According to rev-vdW-DF2//r²SCAN+rVV10, the reaction acetone → C3H6O(CH3)* (in which the surface's Si-C bond parts, with what it took from the surface in brackets) on methylated amorphous SiO₂ with 2.8 × 10¹⁴ Si-CH₃/cm² and 1.4 × 10¹⁴ OH/cm² (SiOCH model) (supercell area of 1.45 nm²) (remark: r2SCAN+rVV10 missed its lab check on barriers; one patch of a glass that a learned potential made; the slab may have a lower form) has an energy barrier with respect to the adsorbed state of 2.94 eV and a ΔE_TS (vs. separated reactants) of 2.15 eV.
At the rev-vdW-DF2//r²SCAN+rVV10 level, the etch step (*Si)3SiH + HCl(g) → (*Si)2SiHCl + *SiH (HCl breaking the Si-Si back bond) on Si(111), with one H on each top Si atom (1.15 nm² cell) (remark: r2SCAN+rVV10 missed its lab check on barriers) shows a reaction barrier with respect to the adsorbed reactant of 1.63 eV, an apparent activation barrier relative to the separated reactants of 1.49 eV, an E_a,rev of 1.47 eV and an overall activation energy, taken as the largest climb from any state to a later one of 1.63 eV.